a NaCl-type SrO–BaO superlattice with (001) orientation (3 cation planes alternating with 1, at zero stress, P4/mmm space group, pseudo-cubic axes ordered a ≤ b) was studied in PBEsol on r2SCAN+rVV10 geometries (remark: this method missed its lab check), where its optical permittivity along a equals 3.98, its optical permittivity along b equals 3.98 and its optical permittivity along c equals 3.97. perovskite-type BaTiO3 in which zirconium replaces 5 of the titanium atoms in 8 formula units (one quasi-random cell, stress-free, space group Amm2, pseudocubic axes a ≤ b ≤ c) was studied in PBEsol on r2SCAN+rVV10 geometries (remark: this method missed its lab check; functionals give different space groups), where its optical permittivity along a equals 5.32, its optical permittivity along b equals 5.16 and its optical permittivity along c equals 5.16. BaSnO3 crystallized in a perovskite lattice ((001) epilayer with -2% biaxial strain, sp. gr. I4/mcm, pseudocubic a ≤ b) was studied in PBEsol (remark: the same calculation in PBEsol on the r2SCAN+rVV10 structure missed its lab check), where its optical permittivity along a equals 4.84, its optical permittivity along b equals 4.84 and its optical permittivity along c equals 4.92. Within PBEsol, layered perovskite Sr2TiO4 (Ruddlesden-Popper) with 1 K in place of Sr and 1 Ta in place of Ti for every 4 formula units (lowest arrangement found, stress-free, space group Pmm2, the ideal Ruddlesden-Popper cell's axes a ≤ b) (remark: the same calculation in PBEsol on the r2SCAN+rVV10 structure missed its lab check) is found to have an optical permittivity along a of 4.89, an optical permittivity along b of 4.89 and an optical permittivity along c of 4.62. Within PBEsol, rutile TiO2 ((100) film at +0.5% biaxial strain, space group C2, the ideal rutile cell's axes) (remark: the same calculation in PBEsol on the r2SCAN+rVV10 structure missed its lab check; its symmetry isn't settled) is found to have an optical permittivity along a of 7.24, an optical permittivity along b of 7.32 and an optical permittivity along c of 8.79. TiO2 in the anatase structure with Ti-site substitution of 1 Sn per 8 f.u. (relaxed to zero stress, P-42m symmetry, referred to the ideal anatase cell with a ≤ b) was studied in LDA (remark: the same calculation in PBEsol on the r2SCAN+rVV10 structure missed its lab check), where its optical permittivity along a equals 6.40, its optical permittivity along b equals 6.40 and its optical permittivity along c equals 5.93. Y-substituted rutile TiO2 (16-f.u. supercell, 2 Y_Ti, 1 oxygen vacancy) (lowest-energy arrangement identified, zero stress, space group P1, ideal rutile cell setting with a ≤ b) was studied in PBEsol on r2SCAN+rVV10 geometries (remark: this method missed its lab check; the rutile cell is partly reconstructed; the rutile cell can't hold a distortion that may lower it), where its optical permittivity along a equals 6.24, its optical permittivity along b equals 6.18 and its optical permittivity along c equals 7.10. Within PBEsol on r2SCAN+rVV10 geometries, perovskite-phase SrTiO3 with 2 nitrogen substituted for oxygen and 1 oxygen vacancy for every 4 formula units (minimum-energy configuration among those sampled, fully optimized, P1 symmetry, a ≤ b ≤ c in pseudocubic notation) (remark: this method missed its lab check) is found to have an optical permittivity along a of 5.98, an optical permittivity along b of 6.36 and an optical permittivity along c of 6.20. the rutile polymorph of TiO2 ((110) film clamped to the lattice of RhO2, space group Cmm2, the ideal rutile cell's axes a ≤ b) was studied in LDA (remark: the same calculation in PBEsol on the r2SCAN+rVV10 structure missed its lab check), where its optical permittivity along a equals 7.65, its optical permittivity along b equals 7.65 and its optical permittivity along c equals 8.22. perovskite-type SrTiO3 in which hafnium replaces 1 of the titanium atoms in 4 formula units ((110)-oriented film under -2% biaxial strain, space group P1, pseudocubic setting with a ≤ b) was studied in LDA (remark: the same calculation in PBEsol on the r2SCAN+rVV10 structure missed its lab check; for one orientation of the dopants), where its optical permittivity along a equals 5.68, its optical permittivity along b equals 5.71 and its optical permittivity along c equals 5.75. Within PBEsol on r2SCAN+rVV10 geometries, BiAlO3 crystallized in a perovskite lattice (fully optimized at 0 GPa, space group R3c, pseudocubic axes chosen so that a ≤ b ≤ c) (remark: this method missed its lab check) is found to have an optical permittivity along a of 6.16, an optical permittivity along b of 6.16 and an optical permittivity along c of 6.15. Within PBEsol, anatase TiO2 co-doped with 1 Gd substituting for Ti and 1 interstitial H per 8 formula units (lowest in energy of the arrangements tried, cell shape and volume relaxed, space group P1, parent anatase cell axes with a ≤ b) (remark: the same calculation in PBEsol on the r2SCAN+rVV10 structure missed its lab check) is found to have an optical permittivity along a of 5.90, an optical permittivity along b of 6.23 and an optical permittivity along c of 5.65.